Simulation summary

Task: estimate the r2SCAN on r2SCAN+rVV10 geometries result for a surface Al atom (bonded to 4 O, and to P of the adsorbate; 1.2 Å below the adsorbate-free surface's top heavy atom) beside intact adsorbed PH3 on clean amorphous Al2O3 (coverage 0.90 per nm²) (remark: one small patch, and a learned potential made the glass).
Answer: Bader effective charge of aluminum in the ground state 2.46 e and final-state partial charge on Al from Bader analysis, including the charge of the core hole 2.79 e